Simulation summary

Calculations on the reaction CoCp2 → C10H9Co* + H* (by C-H scission; CoCp2 = bis(cyclopentadienyl)cobalt) at a full inhibitor layer of butanethiol (bound by BuSH → C4H9S* + ½ H2; 6.1 per nm²), less one molecule per cell, on Cu(111) (clean surface) (1.48 nm² cell, gas at 10 Pa) with transition-state theory on r2SCAN+rVV10 (remark: not checked against measurements; with estimated vibrations) yield an Arrhenius activation energy of the surface reaction starting from the adsorbed state at 250 °C of 2.04 eV, a log10 of the attempt frequency for reaction from the adsorbed state in s⁻¹ at 250 °C of 11.2, a lg(k/s⁻¹) for the reaction starting from the adsorbed state, 250 °C of -8.4, a log10 of the reverse rate constant in s⁻¹ at 250 °C of 7.3 and a log10 of the reactive sticking probability at 250 °C of -20.1.

With r2SCAN+rVV10, we obtain for Hf₀.₅Zr₀.₅O₂:Pb (Pca2₁, 9.38% cation-site substitution, 4.69% of O sites vacant for charge balance) (stress-free, one quasi-random Zr15Hf14Pb3O61 cell, single domain, axis 1 the long one and 3 along the polarization as counted from fluorite) (remark: not checked against measurements) a d33 piezoelectric coefficient of -2.3 pm/V, a d31 piezoelectric coefficient of -2.8 pm/V, a d32 piezoelectric coefficient of -5.7 pm/V, a d15 piezoelectric coefficient of -4.0 pm/V, a d24 piezoelectric coefficient of 7.6 pm/V and a d33,f (clamped film, along c) of -4.79 pm/V.

Calculations on SiH₃N(CH₃)₂/C54-TiSi₂(111) (Si-terminated) with detailed balance with unit sticking on optB88-vdW//rev-vdW-DF2 (remark: the same calculation in rev-vdW-DF2 missed its lab check on binding energies; some starts fell apart, so it may be short-lived) yield a log₁₀ of the desorption rate coefficient in s⁻¹ at 200 °C of 8.4, a log₁₀ of the desorption rate coefficient in s⁻¹ at 300 °C of 10.1 and a log₁₀ of the desorption rate coefficient in s⁻¹ at 400 °C of 11.2.

Calculations on the gas-phase reaction CH2CHOH → CH2CHO + H with a collision-limit estimate on PBE0-D3(BJ) with Lindemann falloff (remark: not checked against measurements) yield a log10 of the upper limit to the rate constant in s⁻¹ at 300 °C in 100 Pa of N₂ of -15.1.

Calculations on the Si interstitial embedded within the layer of free-standing monolayer MoSi₂N₄ with r2SCAN+rVV10 + spin-orbit coupling (remark: the same atoms are lower as another defect; such values missed their lab check) yield a (0/+) defect level above the top of the valence band of 0.37 eV, a (0/+) defect level below the bottom of the conduction band of 1.53 eV, a (+1/0) charge transition level relative to the vacuum level of -5.11 eV, a (-/0) defect level above the top of the valence band of 2.11 eV, a (-/0) defect level below the bottom of the conduction band of -0.21 eV and a (0/-1) charge transition level relative to the vacuum level of -3.36 eV.

Calculations on the gas-phase reaction Ba(MeCp)2 → Ba(MeCp) + MeCp with PBE0-D3(BJ) (remark: not checked against measurements) yield a reaction enthalpy for bond cleavage at 298 K of 349.8 kJ mol⁻¹ and a reaction entropy ΔSr (298 K, 1 bar) of 187 J/(mol K).

Calculations on the gas-phase reaction MoO2F2 → MoOF2 + O with ωB97M(2)//PBE0-D3(BJ) (remark: not checked against measurements) yield a reaction enthalpy for bond cleavage at 298 K of 633.6 kJ mol⁻¹.

Calculations on the uncharged aqueous species [WO₂(H₃SiO₄)₂(H₂O)₂] (distorted octahedral, singlet, ligand bound by 2 O, protonated at O ×6; ligand, in any protonation state: silicate) with ωB97M-V/SMD//B3LYP-D4 with no outer waters yield an E(HOMO) of -10.719 eV, a LUMO energy (may be a diffuse state) of 0.455 eV, an implicit-solvent free energy of solvation of -231.3 kJ mol⁻¹ and a molecular dipole moment of 23.39 D.

With r2SCAN+rVV10//rev-vdW-DF2, we obtain for Ti(C₆H₆)₂ adsorbed on Al-terminated γ-TiAl(110) (remark: the same calculation in rev-vdW-DF2 missed its lab check on binding energies; the slab's lower magnetic state isn't used) a harmonic-oscillator adsorption free energy at 10 Pa, 200 °C of 0.53 eV, a harmonic-oscillator adsorption free energy at 10 Pa, 300 °C of 0.78 eV and a harmonic-oscillator adsorption free energy at 10 Pa, 400 °C of 1.03 eV.

With r2SCAN, we obtain for zinc at the tantalum position in Aurivillius-phase Ta₂Bi₂SrO₉ (space group Cmc2₁, No. 36) (remark: this charge state isn't settled) a nearest-neighbour Zn–O distance, charge state +2 of 1.93 Å, a Zn displacement from the ideal lattice site, charge state +2 of 0.34 Å, a nearest-neighbour Zn–O distance, charge state +1 of 1.97 Å, a Zn displacement from the ideal lattice site, charge state +1 of 0.27 Å, a nearest-neighbour Zn–O distance, charge state 0 of 1.93 Å and a Zn displacement from the ideal lattice site, charge state 0 of 0.34 Å.

With r2SCAN+rVV10, we obtain for a surface O atom (bonded to H and Si, and to Al of the adsorbate; donating an H bond to O; 0.1 Å below the adsorbate-free surface's top heavy atom) beside intact adsorbed AlMeCl2 on a-SiO₂ functionalized with OH at 4.1 groups/nm² (coverage 0.69 per nm²) (remark: one small patch, and a learned potential made the glass; the surface is metastable, as it has a lower form) a bond distance R(O–H) of 1.05 Å, a bond distance R(O–Si) of 1.64 Å, an O–Al(ads) bond length of 1.87 Å and a r(H···O) as hydrogen-bond donor of 1.41 Å.

With r2SCAN ΔSCF, we obtain for a hafnium self-interstitial in monoclinic HfO₂ (charge +2, atom: Hf with 7 O at 2.11 to 2.47 Å and 2 Hf at 2.55 to 2.78 Å, part of the defect) (remark: such values missed their lab check, which had only other elements; the frozen core may make Hf's shifts 10 to 20% too large) a Hf 4f binding energy shift with respect to the pristine bulk of -1.46 eV, an initial-state term of ΔEB(Hf 4f) (defective minus perfect crystal) of -0.84 eV and a final-state contribution to the Hf 4f core-level shift relative to the perfect crystal of -0.62 eV.

Calculations on the [001]-oriented step edge on the (110) face of WSi₂ (C11b structure, unreconstructed, one layer high, from the vicinal (310) surface with terraces 4.5 Å wide, mean over the Si atoms with 8 neighbours within 3.13 Å) with PBEsol yield an atomic shift from the bulk-truncated position perpendicular to the vicinal plane (positive toward the vacuum) of -0.01 Å and an average change from bulk in the lengths of bonds to neighboring atoms of -1.1 %.

Calculations on arsenic at the nitrogen position in β-Si₃N₄ (on the N site with 3 Si neighbours at a mean 1.74 Å, net spin 1 μB at charge +1 and 0 μB at charge 0, in a metastable form at charge +1) with HISS (remark: one charge is never the lowest (negative U)) yield a ΔQ in the one-dimensional configuration coordinate diagram (+1/0) of 2.92 amu^½ Å and a max. atomic displacement, +1/0 of 0.45 Å.

With HSE06, we obtain for interstitial O in amorphous In-Ga-Zn oxide (In:Ga:Zn = 1:1:2) (at a site where it rests at charge 0 as a peroxide ion, with O bonded to Ga at 1.90 Å, In at 2.47 Å, and O bonded to Ga at 1.89 Å, Zn at 2.03 Å) (remark: a learned potential made the glass; not checked against measurements, and a related check on crystals missed; a single hole may be bound too weakly; one site in one model; includes a lasting rearrangement of the glass; a lower form of another sort isn't counted) a (2-/-) defect level below the bottom of the conduction band of 1.66 eV and a (2-/-) defect level above the top of the valence band of 0.90 eV.

With PBE0-D4//rev-vdW-DF2, we obtain for the sublimation Nb2Br10(s) → Nb2Br10(g) (molecular crystal, space group P-1, 1 formula unit per primitive cell) (remark: the same calculation in rev-vdW-DF2 missed its lab check on differences between like compounds) a static energy of sublimation ΔE_sub, phonons and molecular vibrations excluded of 146.9 kJ mol⁻¹, a ΔH_subl at T = 298 K of 142.0 kJ mol⁻¹ and a D4 London dispersion contribution to the sublimation energy (no vibrations) of 167.9 kJ mol⁻¹.

With r2SCAN+rVV10, we obtain for an isolated AlN(0001) slab of 3 cation planes built from the P6_3mc wurtzite phase (2×2 cell, with 3 × (F⁻ added on the positive face and H⁺ added on the negative face) per 33 Å² cell) (remark: not checked against measurements) an effective CN in cation plane 1, counted from the surface toward which the polarization points of 3.8, an effective CN in cation plane 2, counted from the surface toward which the polarization points of 4.0 and an effective CN in cation plane 3, counted from the surface toward which the polarization points of 3.9.

With transition-state theory on HSE06-D3(BJ)//r2SCAN+rVV10, we obtain for bis(ethylcyclopentadienyl)ruthenium adsorbed on OH-terminated 4H-SiC(0001) (one OH per surface Si atom) (0.98 nm² cell) (remark: not checked against measurements; on the hexagonally stacked one of this polytype's two terraces) an Arrhenius activation energy of molecular desorption at 250 °C of 0.73 eV, a common logarithm of k_des in s⁻¹ for the molecularly adsorbed species leaving intact at 150 °C of 8.8, a common logarithm of k_des in s⁻¹ for the molecularly adsorbed species leaving intact at 250 °C of 10.5, a common logarithm of k_des in s⁻¹ for the molecularly adsorbed species leaving intact at 350 °C of 11.6 and a common logarithm of k_des in s⁻¹ for the molecularly adsorbed species leaving intact at 450 °C of 12.4.

Calculations on N_O in a-In₂O₃ (at an O site originally bonded to In at 2.02 Å, In at 2.10 Å, In at 2.16 Å, Fermi level at the conduction band minimum, against ½N2 and ½O2) with HISS (remark: a learned potential made the glass; not checked against measurements, and a related check on crystals missed; one site in one model) yield a formation energy of the defect in the +1 charge state of 5.78 eV and a formation energy of the defect in the -1 charge state of 4.58 eV.

Calculations on the aqueous cleavage of the Si-N bond of Si(OSiH3)3-NHSiH3 (a cluster model of silicon oxynitride) by H3PO4 (3 further explicit waters, etchant at 1 mol/L, associative path) with ωB97M-V/SMD//B3LYP-D4 (remark: this method missed its lab check) yield a reactant complex (RC) electronic energy relative to infinitely separated reactants of -41.6 kJ mol⁻¹, an electronic energy of transition state 1 (silicon–oxygen bond formation) referenced to the infinitely separated reactants of -28.3 kJ mol⁻¹, an electronic energy of the adduct intermediate relative to the separated reactants of -70.1 kJ mol⁻¹, an electronic energy of TS2 (Si-N bond cleavage) relative to the separated reactants of -56.2 kJ mol⁻¹ and an electronic energy of the exit-channel complex relative to the separated-reactant asymptote of -99.3 kJ mol⁻¹.

Calculations on a complex of a substitutional boron atom and a substitutional gallium atom in Si (charge -1, spin 1/2, about C3v symmetry, nucleus: Ga with 1 B at 2.32 Å and 3 Si at 2.42 to 2.43 Å, part of the defect, 2.32 Å from the atom with the most spin) with DD-PBE0 on HSE06 geometries (remark: probably depends on the cell's size) yield a local spin population from Voronoi analysis of 0.084 electrons.

With r2SCAN on r2SCAN+rVV10 geometries, we obtain for one Xe atom in amorphous SiOCN with 11 at.% H (Si₄₀O₄₀N₁₈C₁₀H₁₄ model) (at one cell's bottleneck, in a ring of 9 Si, 2 C, 4 N and 3 O atoms, centred 1.67 Å from the nearest atom of the undisturbed glass, closest contact Xe to H 2.48 Å) (remark: not checked against measurements; the glass is a bond-switching model) a permeation activation energy EP (maximum along the most favorable pathway through the glass, measured from the free gas) of 3.00 eV and an Ea for diffusion (highest transition state on the easiest route through the glass vs. the most stable site) of 3.04 eV.

With LDA, we obtain for wurtzite AlN with 12.5% Be and 12.5% Ti on the cation sublattice (stress-free, one quasi-random Al36Be6Ti6N48 cell) a stiffened longitudinal acoustic velocity along c of 9.68 km s⁻¹.

Calculations on gaseous CH2CHC(O)CHCHCCH with PBE0-D3(BJ) yield a molecular dipole moment of 2.55 D, an energy of the highest occupied molecular orbital (HOMO) of -7.52 eV, a theoretical HOMO-LUMO gap of 4.79 eV, a zero-point correction of 275.0 kJ mol⁻¹ and a S°(298 K) of 371 J/(mol K).